Simulation summary

We ran r²SCAN+rVV10 on a surface Si atom (bonded to 4 O, and to O of the adsorbate; 1.5 Å below the adsorbate-free surface's top heavy atom) beside intact adsorbed SiPh(OMe)3 on dehydrated amorphous SiO2 with strained, exposed Si sites and 1.4 free OH/nm² (adsorbed at a surface density of 0.69 × 10¹⁴ per cm²) (remark: one small patch, and a learned potential made the glass; the surface is metastable, as it has a lower form; at best metastable, as a reacted form is lower) and found that its length of the shortest silicon–oxygen bond is 1.69 Å, its longest Si–O bond is 1.74 Å and its Si–O(ads) bond length is 1.83 Å.